[DFT (r2SCAN)] BaZn₂As₂ in P3̄m1, #164: nearest neighbours (Zn–As) = 2.57 Å, nearest neighbours (Ba–As) = 3.28 Å
[r2SCAN+rVV10] K₄PaNp₃S₈ in R3̄m, #166: nearest neighbours (Pa–S) = 2.78 Å, nearest neighbours (Np–S) = 2.82 Å, nearest neighbours (K–S) = 3.16 Å
[DFT (r2SCAN)] SrMg2In9 in P4/mmm: nearest neighbours (In–In) = 3.20 Å, nearest neighbours (Mg–In) = 3.20 Å, nearest neighbours (Sr–In) = 3.32 Å
[r2SCAN+rVV10] Sb₂AsSe₂ in C2/m, #12: nearest neighbours (As–As) = 2.44 Å, nearest neighbours (Sb–Se) = 2.57 Å
[r2SCAN+rVV10] RbNaPdSb₂ in Cmcm, #63: nearest neighbours (Pd–Sb) = 2.72 Å, nearest neighbours (Na–Sb) = 3.15 Å, nearest neighbours (Rb–Sb) = 3.74 Å
[DFT (r2SCAN)] Sc₉HfAl₂ in P4/mmm, #123: nearest neighbours (Sc–Sc) = 3.12 Å, nearest neighbours (Sc–Al) = 3.15 Å, nearest neighbours (Sc–Hf) = 3.16 Å
[DFT (r2SCAN)] ScFeCo₂ in R3̄m, #166: nearest neighbours (Fe–Co) = 2.40 Å, nearest neighbours (Sc–Co) = 2.82 Å, nearest neighbours (Sc–Fe) = 2.85 Å
[DFT (r2SCAN)] Ca₁₆Si₁₇N₃₄ in F4̄3m, #216: nearest neighbours (Si–N) = 1.66 Å, nearest neighbours (Ca–N) = 2.25 Å